| formula | symmetry | system | functional | ionization energy [eV] |
|---|---|---|---|---|
| Cl$_{2}$CuLi$_{4}$N | Immm | (1 0 0) surface plane, 3.6 Å slab | DFT-PBEsol | 4.45 |
| magnesium tungsten oxide | C2/c | free-standing 2D crystal, layer number N = 1 | vdW-DF-cx | 8.26 |
| Cd2ZnSe3 | Cmc21 | (110) surface, 4.1 Å film | PBEsol+D3 | 5.94 |
| GeI$_{2}$La$_{2}$ | R-3m | free-standing 2D crystal, layer number N = 1 | rVV10 | 4.96 |
| calcium metaniobate | C2/m | (0 1 0) surface plane, 5.7 Å slab | HSE12s | 7.85 |
| Al$_{5}$As$_{6}$In | C2 | (1 0 0) surface plane, 6.1 Å slab | r2SCAN+D4 | 5.65 |
| LiCdBO3 | P-1 | (001) surface, 16.5 Å film | r2SCAN+D4 | 6.20 |
| AsBiS$_{3}$ | Pnma | (0 0 1) surface plane, 19.5 Å slab | DFT-HSE06 | 5.91 |